DFT results

unimolecular rate theory on CCSD(T)//PBE0-D3(BJ) gives gaseous Sc(MeCp)3 (at 10 Pa with 100 Pa N$_{2}$ as the bath gas) (remark: the same calculation in ωB97M-V missed its lab check on main-group rates; faster routes may be missing) an upper bound on the total one-step unimolecular decomposition rate constant, as log10(k/s⁻¹), at 100 °C of -12.6, an upper bound on the total one-step unimolecular decomposition rate constant, as log10(k/s⁻¹), at 200 °C of -7.2, an upper bound on the total one-step unimolecular decomposition rate constant, as log10(k/s⁻¹), at 300 °C of -3.7, an upper bound on the total one-step unimolecular decomposition rate constant, as log10(k/s⁻¹), at 400 °C of -1.3 and a T at which k$_{uni}$,max = 0.01 s⁻¹ (upper bound, all one-step unimolecular decomposition channels) of 365 °C. unimolecular rate theory on ωB97M-V//PBE0-D3(BJ) predicts that gaseous CH3NHCCH (10 Pa in 100 Pa of N2) (remark: this method missed its lab check on main-group rates; faster routes may be missing) has an upper bound on the total one-step unimolecular decomposition rate constant, as log10(k/s⁻¹), at 100 °C of -21.3, an upper bound on the total one-step unimolecular decomposition rate constant, as log10(k/s⁻¹), at 200 °C of -13.2, an upper bound on the total one-step unimolecular decomposition rate constant, as log10(k/s⁻¹), at 300 °C of -8.0, an upper bound on the total one-step unimolecular decomposition rate constant, as log10(k/s⁻¹), at 400 °C of -4.6 and a T at which k$_{uni}$,max = 0.01 s⁻¹ (upper bound, all one-step unimolecular decomposition channels) of 510 °C. unimolecular rate theory on PBE0-D3(BJ) predicts that gaseous AlFI2 (at 10 Pa with 100 Pa N$_{2}$ as the bath gas) (remark: the same calculation in ωB97M-V missed its lab check on main-group rates) has an upper bound on the total one-step unimolecular decomposition rate constant, as log10(k/s⁻¹), at 100 °C of -30.9, an upper bound on the total one-step unimolecular decomposition rate constant, as log10(k/s⁻¹), at 200 °C of -21.8, an upper bound on the total one-step unimolecular decomposition rate constant, as log10(k/s⁻¹), at 300 °C of -16.0 and an upper bound on the total one-step unimolecular decomposition rate constant, as log10(k/s⁻¹), at 400 °C of -11.9. unimolecular rate theory on PBE0-D3(BJ) predicts that gaseous cyclo[C(CH3)CH2CH2CHCHCH] (at 10 Pa with 100 Pa N$_{2}$ as the bath gas) (remark: the same calculation in ωB97M-V missed its lab check on main-group rates; faster routes may be missing) has an upper bound on the total one-step unimolecular decomposition rate constant, as log10(k/s⁻¹), at 100 °C of -24.4, an upper bound on the total one-step unimolecular decomposition rate constant, as log10(k/s⁻¹), at 200 °C of -15.7, an upper bound on the total one-step unimolecular decomposition rate constant, as log10(k/s⁻¹), at 300 °C of -10.0, an upper bound on the total one-step unimolecular decomposition rate constant, as log10(k/s⁻¹), at 400 °C of -6.0 and a T at which k$_{uni}$,max = 0.01 s⁻¹ (upper bound, all one-step unimolecular decomposition channels) of 540 °C. unimolecular rate theory on PBE0-D3(BJ) predicts that gaseous cyclo[C(C(CH3)2)CHCHC(CH2)CHCH] (10 Pa in 100 Pa of N2) (remark: the same calculation in ωB97M-V missed its lab check on main-group rates; faster routes may be missing) has an upper bound on the total one-step unimolecular decomposition rate constant, as log10(k/s⁻¹), at 100 °C of -21.0, an upper bound on the total one-step unimolecular decomposition rate constant, as log10(k/s⁻¹), at 200 °C of -13.0, an upper bound on the total one-step unimolecular decomposition rate constant, as log10(k/s⁻¹), at 300 °C of -7.7, an upper bound on the total one-step unimolecular decomposition rate constant, as log10(k/s⁻¹), at 400 °C of -4.0 and a T at which k$_{uni}$,max = 0.01 s⁻¹ (upper bound, all one-step unimolecular decomposition channels) of 470 °C. unimolecular rate theory on ωB97M-V//PBE0-D3(BJ) predicts that gaseous BH2OC(CH3)(CHC(CH3)(O)) (at 10 Pa with 100 Pa N$_{2}$ as the bath gas) (remark: this method missed its lab check on main-group rates; faster routes may be missing) has an upper bound on the total one-step unimolecular decomposition rate constant, as log10(k/s⁻¹), at 100 °C of -18.0, an upper bound on the total one-step unimolecular decomposition rate constant, as log10(k/s⁻¹), at 200 °C of -10.7, an upper bound on the total one-step unimolecular decomposition rate constant, as log10(k/s⁻¹), at 300 °C of -5.9, an upper bound on the total one-step unimolecular decomposition rate constant, as log10(k/s⁻¹), at 400 °C of -2.5 and a T at which k$_{uni}$,max = 0.01 s⁻¹ (upper bound, all one-step unimolecular decomposition channels) of 420 °C. unimolecular rate theory on r2SCAN-D4//PBE0-D3(BJ) gives gaseous TiF4 (at 10 Pa with 100 Pa N$_{2}$ as the bath gas) (remark: the same calculation in ωB97M-V missed its lab check on main-group rates) an upper bound on the total one-step unimolecular decomposition rate constant, as log10(k/s⁻¹), at 100 °C of -63.9, an upper bound on the total one-step unimolecular decomposition rate constant, as log10(k/s⁻¹), at 200 °C of -46.8, an upper bound on the total one-step unimolecular decomposition rate constant, as log10(k/s⁻¹), at 300 °C of -35.9 and an upper bound on the total one-step unimolecular decomposition rate constant, as log10(k/s⁻¹), at 400 °C of -28.3. unimolecular rate theory on CCSD(T)//PBE0-D3(BJ) gives gaseous IrF3 (10 Pa in 100 Pa of N2) (remark: the same calculation in ωB97M-V missed its lab check on main-group rates; the program warned about an electronic state) an upper bound on the total one-step unimolecular decomposition rate constant, as log10(k/s⁻¹), at 100 °C of -27.3, an upper bound on the total one-step unimolecular decomposition rate constant, as log10(k/s⁻¹), at 200 °C of -19.0, an upper bound on the total one-step unimolecular decomposition rate constant, as log10(k/s⁻¹), at 300 °C of -13.7 and an upper bound on the total one-step unimolecular decomposition rate constant, as log10(k/s⁻¹), at 400 °C of -10.0. unimolecular rate theory on r2SCAN-D4//PBE0-D3(BJ) gives gaseous Ni(PF3)4 (at 10 Pa with 100 Pa N$_{2}$ as the bath gas) (remark: the same calculation in ωB97M-V missed its lab check on main-group rates) an upper bound on the total one-step unimolecular decomposition rate constant, as log10(k/s⁻¹), at 100 °C of -3.6, an upper bound on the total one-step unimolecular decomposition rate constant, as log10(k/s⁻¹), at 200 °C of 1.6, an upper bound on the total one-step unimolecular decomposition rate constant, as log10(k/s⁻¹), at 300 °C of 4.9, an upper bound on the total one-step unimolecular decomposition rate constant, as log10(k/s⁻¹), at 400 °C of 6.3 and a T at which k$_{uni}$,max = 0.01 s⁻¹ (upper bound, all one-step unimolecular decomposition channels) of 125 °C. unimolecular rate theory on ωB97M(2)//PBE0-D3(BJ) gives gaseous dmbd (10 Pa in 100 Pa of N2, dmbd: 2,3-dimethylbutadiene) (remark: the same calculation in ωB97M-V missed its lab check on main-group rates; faster routes may be missing) an upper bound on the total one-step unimolecular decomposition rate constant, as log10(k/s⁻¹), at 100 °C of -34.7, an upper bound on the total one-step unimolecular decomposition rate constant, as log10(k/s⁻¹), at 200 °C of -23.1, an upper bound on the total one-step unimolecular decomposition rate constant, as log10(k/s⁻¹), at 300 °C of -15.5, an upper bound on the total one-step unimolecular decomposition rate constant, as log10(k/s⁻¹), at 400 °C of -10.2 and a T at which k$_{uni}$,max = 0.01 s⁻¹ (upper bound, all one-step unimolecular decomposition channels) of 650 °C. unimolecular rate theory on CCSD(T)//PBE0-D3(BJ) gives gaseous cymene (10 Pa in 100 Pa of N2, cymene: p-cymene) (remark: the same calculation in ωB97M-V missed its lab check on main-group rates; faster routes may be missing) an upper bound on the total one-step unimolecular decomposition rate constant, as log10(k/s⁻¹), at 100 °C of -25.7, an upper bound on the total one-step unimolecular decomposition rate constant, as log10(k/s⁻¹), at 200 °C of -16.2, an upper bound on the total one-step unimolecular decomposition rate constant, as log10(k/s⁻¹), at 300 °C of -10.0, an upper bound on the total one-step unimolecular decomposition rate constant, as log10(k/s⁻¹), at 400 °C of -5.7 and a T at which k$_{uni}$,max = 0.01 s⁻¹ (upper bound, all one-step unimolecular decomposition channels) of 515 °C. unimolecular rate theory on r2SCAN-D4//PBE0-D3(BJ) gives gaseous SiCl3N(CH3)2 (10 Pa in 100 Pa of N2) (remark: the same calculation in ωB97M-V missed its lab check on main-group rates) an upper bound on the total one-step unimolecular decomposition rate constant, as log10(k/s⁻¹), at 100 °C of -25.9, an upper bound on the total one-step unimolecular decomposition rate constant, as log10(k/s⁻¹), at 200 °C of -16.3, an upper bound on the total one-step unimolecular decomposition rate constant, as log10(k/s⁻¹), at 300 °C of -10.0, an upper bound on the total one-step unimolecular decomposition rate constant, as log10(k/s⁻¹), at 400 °C of -5.6 and a T at which k$_{uni}$,max = 0.01 s⁻¹ (upper bound, all one-step unimolecular decomposition channels) of 515 °C. unimolecular rate theory on ωB97M(2)//PBE0-D3(BJ) predicts that gaseous cyclo[CH(SiCl3)CHCHCHCH] (at 10 Pa with 100 Pa N$_{2}$ as the bath gas) (remark: the same calculation in ωB97M-V missed its lab check on main-group rates; faster routes may be missing) has an upper bound on the total one-step unimolecular decomposition rate constant, as log10(k/s⁻¹), at 100 °C of -25.7, an upper bound on the total one-step unimolecular decomposition rate constant, as log10(k/s⁻¹), at 200 °C of -16.0, an upper bound on the total one-step unimolecular decomposition rate constant, as log10(k/s⁻¹), at 300 °C of -9.7, an upper bound on the total one-step unimolecular decomposition rate constant, as log10(k/s⁻¹), at 400 °C of -5.3 and a T at which k$_{uni}$,max = 0.01 s⁻¹ (upper bound, all one-step unimolecular decomposition channels) of 505 °C. unimolecular rate theory on ωB97M(2)//PBE0-D3(BJ) gives gaseous SiF2(CH3)2 (at 10 Pa with 100 Pa N$_{2}$ as the bath gas) (remark: the same calculation in ωB97M-V missed its lab check on main-group rates; faster routes may be missing) an upper bound on the total one-step unimolecular decomposition rate constant, as log10(k/s⁻¹), at 100 °C of -37.9, an upper bound on the total one-step unimolecular decomposition rate constant, as log10(k/s⁻¹), at 200 °C of -26.6, an upper bound on the total one-step unimolecular decomposition rate constant, as log10(k/s⁻¹), at 300 °C of -18.9, an upper bound on the total one-step unimolecular decomposition rate constant, as log10(k/s⁻¹), at 400 °C of -13.4 and a T at which k$_{uni}$,max = 0.01 s⁻¹ (upper bound, all one-step unimolecular decomposition channels) of 775 °C. unimolecular rate theory on CCSD(T)//PBE0-D3(BJ) gives gaseous CH2C(NH2)NH2 (at 10 Pa with 100 Pa N$_{2}$ as the bath gas) (remark: the same calculation in ωB97M-V missed its lab check on main-group rates; faster routes may be missing) an upper bound on the total one-step unimolecular decomposition rate constant, as log10(k/s⁻¹), at 100 °C of -33.0, an upper bound on the total one-step unimolecular decomposition rate constant, as log10(k/s⁻¹), at 200 °C of -22.4, an upper bound on the total one-step unimolecular decomposition rate constant, as log10(k/s⁻¹), at 300 °C of -15.5, an upper bound on the total one-step unimolecular decomposition rate constant, as log10(k/s⁻¹), at 400 °C of -10.6 and a T at which k$_{uni}$,max = 0.01 s⁻¹ (upper bound, all one-step unimolecular decomposition channels) of 700 °C. unimolecular rate theory on ωB97M-V//PBE0-D3(BJ) gives gaseous N2 (at 10 Pa with 100 Pa N$_{2}$ as the bath gas) (remark: this method missed its lab check on main-group rates; unsure, as CCSD(T) disagrees) an upper bound on the total one-step unimolecular decomposition rate constant, as log10(k/s⁻¹), at 100 °C of -126.0, an upper bound on the total one-step unimolecular decomposition rate constant, as log10(k/s⁻¹), at 200 °C of -98.0, an upper bound on the total one-step unimolecular decomposition rate constant, as log10(k/s⁻¹), at 300 °C of -79.8 and an upper bound on the total one-step unimolecular decomposition rate constant, as log10(k/s⁻¹), at 400 °C of -67.0. unimolecular rate theory on r2SCAN-D4//PBE0-D3(BJ) predicts that gaseous ZrF4 (at 10 Pa with 100 Pa N$_{2}$ as the bath gas) (remark: the same calculation in ωB97M-V missed its lab check on main-group rates; faster routes may be missing) has an upper bound on the total one-step unimolecular decomposition rate constant, as log10(k/s⁻¹), at 100 °C of -74.4, an upper bound on the total one-step unimolecular decomposition rate constant, as log10(k/s⁻¹), at 200 °C of -54.3, an upper bound on the total one-step unimolecular decomposition rate constant, as log10(k/s⁻¹), at 300 °C of -41.8 and an upper bound on the total one-step unimolecular decomposition rate constant, as log10(k/s⁻¹), at 400 °C of -33.2. unimolecular rate theory on ωB97M-V//PBE0-D3(BJ) gives gaseous Co(iPr-dad)2 (10 Pa in 100 Pa of N2, iPr-dad: 1,4-diisopropyl-1,4-diazabutadiene) (remark: this method missed its lab check on main-group rates; faster routes may be missing; spin-contaminated) an upper bound on the total one-step unimolecular decomposition rate constant, as log10(k/s⁻¹), at 100 °C of -11.2, an upper bound on the total one-step unimolecular decomposition rate constant, as log10(k/s⁻¹), at 200 °C of -4.6, an upper bound on the total one-step unimolecular decomposition rate constant, as log10(k/s⁻¹), at 300 °C of -0.4, an upper bound on the total one-step unimolecular decomposition rate constant, as log10(k/s⁻¹), at 400 °C of 2.6 and a T at which k$_{uni}$,max = 0.01 s⁻¹ (upper bound, all one-step unimolecular decomposition channels) of 255 °C. unimolecular rate theory on PBE0-D3(BJ) predicts that gaseous CH3N(CH3)CHCHN(CH3)CH3 (10 Pa in 100 Pa of N2) (remark: the same calculation in ωB97M-V missed its lab check on main-group rates; faster routes may be missing) has an upper bound on the total one-step unimolecular decomposition rate constant, as log10(k/s⁻¹), at 100 °C of -12.3, an upper bound on the total one-step unimolecular decomposition rate constant, as log10(k/s⁻¹), at 200 °C of -5.5, an upper bound on the total one-step unimolecular decomposition rate constant, as log10(k/s⁻¹), at 300 °C of -1.1, an upper bound on the total one-step unimolecular decomposition rate constant, as log10(k/s⁻¹), at 400 °C of 2.0 and a T at which k$_{uni}$,max = 0.01 s⁻¹ (upper bound, all one-step unimolecular decomposition channels) of 275 °C. unimolecular rate theory on ωB97M(2)//PBE0-D3(BJ) predicts that gaseous SiBr3N(CH3)2 (at 10 Pa with 100 Pa N$_{2}$ as the bath gas) (remark: the same calculation in ωB97M-V missed its lab check on main-group rates) has an upper bound on the total one-step unimolecular decomposition rate constant, as log10(k/s⁻¹), at 100 °C of -31.1, an upper bound on the total one-step unimolecular decomposition rate constant, as log10(k/s⁻¹), at 200 °C of -21.2, an upper bound on the total one-step unimolecular decomposition rate constant, as log10(k/s⁻¹), at 300 °C of -14.2, an upper bound on the total one-step unimolecular decomposition rate constant, as log10(k/s⁻¹), at 400 °C of -9.2 and a T at which k$_{uni}$,max = 0.01 s⁻¹ (upper bound, all one-step unimolecular decomposition channels) of 625 °C. unimolecular rate theory on ωB97M-V//PBE0-D3(BJ) gives gaseous Ni(CH2CHCH2)2 (at 10 Pa with 100 Pa N$_{2}$ as the bath gas) (remark: this method missed its lab check on main-group rates; the fastest channel needs a change of spin, so may be far slower) an upper bound on the total one-step unimolecular decomposition rate constant, as log10(k/s⁻¹), at 100 °C of -16.4, an upper bound on the total one-step unimolecular decomposition rate constant, as log10(k/s⁻¹), at 200 °C of -9.1, an upper bound on the total one-step unimolecular decomposition rate constant, as log10(k/s⁻¹), at 300 °C of -4.4, an upper bound on the total one-step unimolecular decomposition rate constant, as log10(k/s⁻¹), at 400 °C of -1.2 and a T at which k$_{uni}$,max = 0.01 s⁻¹ (upper bound, all one-step unimolecular decomposition channels) of 370 °C. unimolecular rate theory on ωB97M-V//PBE0-D3(BJ) predicts that gaseous RuOF (at 10 Pa with 100 Pa N$_{2}$ as the bath gas) (remark: this method missed its lab check on main-group rates; the fastest channel needs a change of spin, so may be far slower; a ground state's spin is unsure; spin-orbit coupling is treated only roughly) has an upper bound on the total one-step unimolecular decomposition rate constant, as log10(k/s⁻¹), at 100 °C of -55.2, an upper bound on the total one-step unimolecular decomposition rate constant, as log10(k/s⁻¹), at 200 °C of -41.5, an upper bound on the total one-step unimolecular decomposition rate constant, as log10(k/s⁻¹), at 300 °C of -32.6 and an upper bound on the total one-step unimolecular decomposition rate constant, as log10(k/s⁻¹), at 400 °C of -26.4. unimolecular rate theory on CCSD(T)//PBE0-D3(BJ) gives gaseous CH3NH2 (at 10 Pa with 100 Pa N$_{2}$ as the bath gas) (remark: the same calculation in ωB97M-V missed its lab check on main-group rates) an upper bound on the total one-step unimolecular decomposition rate constant, as log10(k/s⁻¹), at 100 °C of -32.3, an upper bound on the total one-step unimolecular decomposition rate constant, as log10(k/s⁻¹), at 200 °C of -22.4, an upper bound on the total one-step unimolecular decomposition rate constant, as log10(k/s⁻¹), at 300 °C of -15.9 and an upper bound on the total one-step unimolecular decomposition rate constant, as log10(k/s⁻¹), at 400 °C of -11.5. unimolecular rate theory on CCSD(T)//PBE0-D3(BJ) predicts that gaseous Si(CH3)3(N(CH3)2) (10 Pa in 100 Pa of N2) (remark: the same calculation in ωB97M-V missed its lab check on main-group rates; faster routes may be missing) has an upper bound on the total one-step unimolecular decomposition rate constant, as log10(k/s⁻¹), at 100 °C of -29.4, an upper bound on the total one-step unimolecular decomposition rate constant, as log10(k/s⁻¹), at 200 °C of -19.0, an upper bound on the total one-step unimolecular decomposition rate constant, as log10(k/s⁻¹), at 300 °C of -12.3, an upper bound on the total one-step unimolecular decomposition rate constant, as log10(k/s⁻¹), at 400 °C of -7.5 and a T at which k$_{uni}$,max = 0.01 s⁻¹ (upper bound, all one-step unimolecular decomposition channels) of 570 °C. unimolecular rate theory on ωB97M-V//PBE0-D3(BJ) gives gaseous Al(Me-amd)I2 (10 Pa in 100 Pa of N2, Me-amd: N,N'-dimethylacetamidinate) (remark: this method missed its lab check on main-group rates) an upper bound on the total one-step unimolecular decomposition rate constant, as log10(k/s⁻¹), at 100 °C of -23.1, an upper bound on the total one-step unimolecular decomposition rate constant, as log10(k/s⁻¹), at 200 °C of -15.3, an upper bound on the total one-step unimolecular decomposition rate constant, as log10(k/s⁻¹), at 300 °C of -10.2, an upper bound on the total one-step unimolecular decomposition rate constant, as log10(k/s⁻¹), at 400 °C of -6.6 and a T at which k$_{uni}$,max = 0.01 s⁻¹ (upper bound, all one-step unimolecular decomposition channels) of 595 °C. unimolecular rate theory on CCSD(T)//PBE0-D3(BJ) predicts that gaseous WOI2 (at 10 Pa with 100 Pa N$_{2}$ as the bath gas) (remark: the same calculation in ωB97M-V missed its lab check on main-group rates) has an upper bound on the total one-step unimolecular decomposition rate constant, as log10(k/s⁻¹), at 100 °C of -30.8, an upper bound on the total one-step unimolecular decomposition rate constant, as log10(k/s⁻¹), at 200 °C of -21.7, an upper bound on the total one-step unimolecular decomposition rate constant, as log10(k/s⁻¹), at 300 °C of -15.9 and an upper bound on the total one-step unimolecular decomposition rate constant, as log10(k/s⁻¹), at 400 °C of -11.8. unimolecular rate theory on ωB97M-V//PBE0-D3(BJ) predicts that gaseous Al(CH2CHCH2)(C2H5)2 (at 10 Pa with 100 Pa N$_{2}$ as the bath gas) (remark: this method missed its lab check on main-group rates) has an upper bound on the total one-step unimolecular decomposition rate constant, as log10(k/s⁻¹), at 100 °C of -6.4, an upper bound on the total one-step unimolecular decomposition rate constant, as log10(k/s⁻¹), at 200 °C of -2.3, an upper bound on the total one-step unimolecular decomposition rate constant, as log10(k/s⁻¹), at 300 °C of 0.4, an upper bound on the total one-step unimolecular decomposition rate constant, as log10(k/s⁻¹), at 400 °C of 2.2 and a T at which k$_{uni}$,max = 0.01 s⁻¹ (upper bound, all one-step unimolecular decomposition channels) of 210 °C. unimolecular rate theory on PBE0-D3(BJ) predicts that gaseous CH3CH(CH3)NCCH2 (at 10 Pa with 100 Pa N$_{2}$ as the bath gas) (remark: the same calculation in ωB97M-V missed its lab check on main-group rates; faster routes may be missing) has an upper bound on the total one-step unimolecular decomposition rate constant, as log10(k/s⁻¹), at 100 °C of -11.3, an upper bound on the total one-step unimolecular decomposition rate constant, as log10(k/s⁻¹), at 200 °C of -4.8, an upper bound on the total one-step unimolecular decomposition rate constant, as log10(k/s⁻¹), at 300 °C of -0.8, an upper bound on the total one-step unimolecular decomposition rate constant, as log10(k/s⁻¹), at 400 °C of 1.7 and a T at which k$_{uni}$,max = 0.01 s⁻¹ (upper bound, all one-step unimolecular decomposition channels) of 265 °C. unimolecular rate theory on ωB97M-V//PBE0-D3(BJ) predicts that gaseous MoOI2 (at 10 Pa with 100 Pa N$_{2}$ as the bath gas) (remark: this method missed its lab check on main-group rates) has an upper bound on the total one-step unimolecular decomposition rate constant, as log10(k/s⁻¹), at 100 °C of -26.9, an upper bound on the total one-step unimolecular decomposition rate constant, as log10(k/s⁻¹), at 200 °C of -18.7, an upper bound on the total one-step unimolecular decomposition rate constant, as log10(k/s⁻¹), at 300 °C of -13.4 and an upper bound on the total one-step unimolecular decomposition rate constant, as log10(k/s⁻¹), at 400 °C of -9.8. unimolecular rate theory on ωB97M-V//PBE0-D3(BJ) gives gaseous CH3CHNC(CH3)NC(CH2)CH3 (at 10 Pa with 100 Pa N$_{2}$ as the bath gas) (remark: this method missed its lab check on main-group rates; faster routes may be missing) an upper bound on the total one-step unimolecular decomposition rate constant, as log10(k/s⁻¹), at 100 °C of -26.0, an upper bound on the total one-step unimolecular decomposition rate constant, as log10(k/s⁻¹), at 200 °C of -16.3, an upper bound on the total one-step unimolecular decomposition rate constant, as log10(k/s⁻¹), at 300 °C of -9.9, an upper bound on the total one-step unimolecular decomposition rate constant, as log10(k/s⁻¹), at 400 °C of -5.4 and a T at which k$_{uni}$,max = 0.01 s⁻¹ (upper bound, all one-step unimolecular decomposition channels) of 505 °C. unimolecular rate theory on ωB97M-V//PBE0-D3(BJ) gives gaseous CHCOH (at 10 Pa with 100 Pa N$_{2}$ as the bath gas) (remark: this method missed its lab check on main-group rates; faster routes may be missing) an upper bound on the total one-step unimolecular decomposition rate constant, as log10(k/s⁻¹), at 100 °C of -27.3, an upper bound on the total one-step unimolecular decomposition rate constant, as log10(k/s⁻¹), at 200 °C of -18.9, an upper bound on the total one-step unimolecular decomposition rate constant, as log10(k/s⁻¹), at 300 °C of -13.5, an upper bound on the total one-step unimolecular decomposition rate constant, as log10(k/s⁻¹), at 400 °C of -9.7 and a T at which k$_{uni}$,max = 0.01 s⁻¹ (upper bound, all one-step unimolecular decomposition channels) of 790 °C. unimolecular rate theory on CCSD(T)//PBE0-D3(BJ) gives gaseous Co(CH2CHCH2)(CO)3 (at 10 Pa with 100 Pa N$_{2}$ as the bath gas) (remark: the same calculation in ωB97M-V missed its lab check on main-group rates; a large T1 diagnostic) an upper bound on the total one-step unimolecular decomposition rate constant, as log10(k/s⁻¹), at 100 °C of 2.4, an upper bound on the total one-step unimolecular decomposition rate constant, as log10(k/s⁻¹), at 200 °C of 4.6, an upper bound on the total one-step unimolecular decomposition rate constant, as log10(k/s⁻¹), at 300 °C of 5.7 and an upper bound on the total one-step unimolecular decomposition rate constant, as log10(k/s⁻¹), at 400 °C of 6.3.